Computed values

| Crystal | Symmetry | Functional | Result |
|---|---|---|---|
| tetragonal cadmium germanium nitride | I-42d, No. 122 | r2SCAN shifted to the HSE06 gap | index of refraction at 589 nm for light polarized perpendicular to the c-axis 2.56; refractive index at 589 nm for light polarized along c 2.64 |
| triclinic NaCu(IO3)3 | P-1, No. 2 | r²SCAN | absolute local spin moment on Cu including SOC 0.69 μ_B |
| C9H5N | P-1 | r2SCAN+rVV10 shifted to the HSE06 gap | index of refraction at 589 nm along a principal axis tilted 29° from a 1.53; refractive index at 589 nm in a direction 16° from the b axis 1.81; refractive index at 18° from [001] at a wavelength of 589 nm 2.78 |
| NaCl-type gadolinium antimonide | - | r2SCAN+rVV10 | wavelength of the reflectance dip 500 nm; reflectivity at the dip 36 % |
| Ti6CoRh | I4/mmm | r²SCAN | Fermi-level density of states 1.00 per eV per atom |
| orthorhombic YMg3Pt2 | Pmc21, No. 26 | r²SCAN | ΔHf -0.88 eV per atom |
| hexagonal Mn4CuZnC2 | P-6m2, No. 187 | r²SCAN | volume 11.1 Å³/atom |
| A-site-ordered perovskite CaCu3Mn4O12 | - | r2SCAN+U | Cu local moment -0.63 μ_B; Mn local moment 2.58 μ_B; O local moment -0.07 μ_B |